Simulation summary

Q: What does r2SCAN give for interstitial Zn diffusion in V2AlC [P63/mmc, No. 194]?
A: The m_Zn at the TS is 0 μB, the saddle-point relaxation volume is 14.5 Å³, the shortest Zn-Al interatomic distance at the saddle point is 2.17 angstrom and the shortest Zn-V interatomic distance at the saddle point is 2.46 angstrom.